SiOCH, modeled as methylated amorphous SiO₂ with 2.8 Si-CH₃ and 1.4 OH per nm², reaction O-H* + GeH4 → O-GeH3* + H2, 1.45 nm² supercell; r2SCAN+rVV10 (remark: one patch of a glass that a learned potential made; the slab may have a lower form); q_Bader of the reacting O atom at the transition state: -1.48 e; q_Bader of the reacting Ge atom at the transition state: 1.56 e